Calculated properties

α-cristobalite SiO2(101) with 4.9 single silanols per nm², band of the Si-O stretch of OH bonded to Si (3 modes per cell) at the reacting site after the step O-HfCl3* + N2H4 → O-HfCl2(NHNH2)* + HCl (earlier: HfCl4 binds at O-H and loses Cl as HCl), 1.6 nm² cell by r2SCAN+rVV10 (remark: the product may have lower forms) -> average interatomic distance in the bonds that stretch 1.618 Å, Cartesian spring constant between the bonded atoms along the internuclear axis 28.0 eV/Å²